Simulation summary

Al8P4As3Sb (P3m1) was studied in hybrid DFT (HSE06), where its V/N equals 22.4 Å³/atom.

Mg2AgGaS4 (I-42m) was studied in HLE16, where its electron band mass equals 0.38 m_0.

Within DFT (PBEsol), ordered InP0.5As0.25Sb0.25 (P3m1) is found to have a V/N of 28.2 Å³/atom.

Within DFT (PBEsol), CuBS2 (P2_1) is found to have an electron band mass of 0.74 m_0.